Computed values

the bond-breaking step MoOF* → MoF* + O* on carbon-precovered molybdenum (110), 8.9 C nm⁻² (in-plane cell area 1.12 nm²) was studied in r2SCAN+rVV10//rev-vdW-DF2 (remark: the same calculation in rev-vdW-DF2 missed its lab check on clean surfaces' barriers; the surface itself rearranges; the layer rearranges into a higher form than its reference, and a lower one may exist; the layer has a lower arrangement that the search missed; may include a further rebuilding of the surface), where its Ea of the reverse step, with the products adsorbed apart as the reference equals 1.30 eV.